DFT results

According to HSE06, substitutional Ge on the N site in beta-silicon nitride (P6₃/m, #176) (charge -2, spin 1/2, on the N site with 3 Si at a mean 1.74 Å, about Cs symmetry, nucleus: Si with 4 N at 1.67 to 1.74 Å, 3.05 Å from the atom with the most spin, mean of 2 alike) (remark: this charge is never the stable one; the isotropic part lacks core polarization) has a ²⁹Si isotropic hf coupling (Axx + Ayy + Azz)/3 of -111 MHz and an anisotropic part b of the silicon-29 hyperfine interaction (where A∥ = a + 2b) of -5.94 MHz.

At the r²SCAN+rVV10 level, t-phase HfO₂ (P42/nmc) with 12.5% Y (cation-site basis) and 3.12% compensating O vacancies (O-site basis) (clamped to the polar phase's (111) plane at 0% biaxial strain, in its own lowest orientation, one quasi-random Hf28Y4O62 cell) (remark: not checked against measurements; the tetragonal cell is distorted, and is tetragonal only on average) shows a theoretical E_gap (counting any defect levels) of 4.86 eV.